compound  space group  system  method  remark  E(α = 1 μm⁻¹) [eV]
tetragonal Al1 Cu1 Te2  I-42d, #122  gap: HSE06, wavelength: 1550, thickness: 500  r2SCAN with independent particles and HSE06's gap, where absorption reaches 1 per μm  -  2.30
orthorhombic Ba2 In1 Sb1 Se5  Cmc2_1, #36  -  r2SCAN+rVV10 with independent particles and HSE06's gap, where absorption reaches 1 per μm  by direct transitions alone, 0.73 eV above the indirect gap  2.21
orthorhombic Cr1 La1 O1 Te2  Pnma, #62  -  an independent-particle absorption spectrum (r2SCAN, shifted to HSE06's gap)  by direct transitions alone, 0.67 eV above the indirect gap  1.35
antiperovskite Ca3BiN  -  gap: own, wavelength: 589, thickness: 500  r2SCAN with independent particles and r2SCANh's gap, where absorption reaches 1 per μm  -  1.20
delafossite CuGaO2  R-3m  -  r2SCAN with independent particles and HSE06's gap, where absorption reaches 1 per μm  by direct transitions alone, 2.00 eV above the indirect gap  4.45
wurtzite-stannite Cu2ZnGeS4  Pmn2_1, #31  -  r2SCAN with independent particles and HSE06's gap, where absorption reaches 1 per μm  -  1.98
monoclinic As4 Ba3 Si2  C2/c, #15  -  r2SCAN with independent particles and HSE06's gap, where absorption reaches 1 per μm  by direct transitions alone, 0.29 eV above the indirect gap  1.62
monoclinic Cd3 S1 Te2  Cc, #9  -  r2SCAN with independent particles and HSE06's gap, where absorption reaches 1 per μm  -  1.73
KSi3As3  Pbam  -  an independent-particle absorption spectrum (r2SCAN, shifted to G0W0's gap)  by direct transitions alone, 0.06 eV above the indirect gap  2.45
scheelite ZrGeO4  -  -  r2SCAN with independent particles and HSE06's gap, where absorption reaches 1 per μm  by direct transitions alone, 0.25 eV above the indirect gap  6.03
tetragonal In1 K1 Se2  I-42d, #122  -  r2SCAN with independent particles and HSE06's gap, where absorption reaches 1 per μm  -  2.39
orthorhombic P1 Pd1 S1  Pbcn, #60  gap: HSE06, wavelength: 1550, thickness: 500  r2SCAN with independent particles and HSE06's gap, where absorption reaches 1 per μm  by direct transitions alone, 0.20 eV above the indirect gap  2.00
chalcopyrite MgSnP2  -  gap: HSE06, wavelength: 589, thickness: 500  r2SCAN with independent particles and HSE06's gap, where absorption reaches 1 per μm  -  2.35
tetragonal Ga2 Se2 Te1  I4_1md, #109  -  r2SCAN with independent particles and HSE06's gap, where absorption reaches 1 per μm  by direct transitions alone, 0.32 eV above the indirect gap  2.83
monoclinic H10 Mg3 Sr2  C2/m, #12  -  r2SCAN with independent particles and HSE06's gap, where absorption reaches 1 per μm  by direct transitions alone, 0.50 eV above the indirect gap  4.37
InS  P63/mmc  -  r2SCAN+rVV10 with independent particles and HSE06's gap, where absorption reaches 1 per μm  -  1.77